- monoclinic CaLaCoFeO6 (space group No. 7): r²SCAN+U shear modulus 85.7 GPa, elastic modulus 222 GPa, ν 0.29, density 5.82 g/cm3, bulk modulus 177 GPa, elastic anisotropy (universal index) 0.06
- monoclinic BaLa2WO7 (space group No. 14): DFT-r2SCAN shear modulus 53.5 GPa, elastic modulus 137 GPa, ν 0.28, density 7.30 g/cm3, bulk modulus 102 GPa, elastic anisotropy (universal index) 0.30
- monoclinic AuSbOS (space group No. 4): DFT-r2SCAN shear modulus 6.3 GPa, elastic modulus 16.6 GPa, ν 0.32, density 6.34 g/cm3, bulk modulus 13.4 GPa, elastic anisotropy (universal index) 2.4
- orthorhombic IrAgB (space group No. 43): DFT-r2SCAN shear modulus 78.8 GPa, elastic modulus 210 GPa, ν 0.33, density 13.1 g/cm3, bulk modulus 209 GPa, elastic anisotropy (universal index) 0.61
- hexagonal Zr6SnO2F22 (space group No. 186): DFT-r2SCAN shear modulus 50.1 GPa, elastic modulus 132 GPa, ν 0.31, density 5.03 g/cm3, bulk modulus 118 GPa, elastic anisotropy (universal index) 0.96
- orthorhombic CaLaRhAu (space group No. 38): DFT-r2SCAN shear modulus 25.3 GPa, elastic modulus 67.4 GPa, ν 0.33, density 8.13 g/cm3, bulk modulus 66.8 GPa, elastic anisotropy (universal index) 0.19
- orthorhombic LiAlS3O6Cl4 (space group No. 62): r²SCAN+rVV10 shear modulus 5.3 GPa, elastic modulus 13.9 GPa, ν 0.32, density 2.07 g/cm3, bulk modulus 12.5 GPa, elastic anisotropy (universal index) 3.1
- NiMnTi2O6 (space group R3): r²SCAN+U shear modulus 81.0 GPa, elastic modulus 212 GPa, ν 0.31, density 4.83 g/cm3, bulk modulus 185 GPa, elastic anisotropy (universal index) 0.19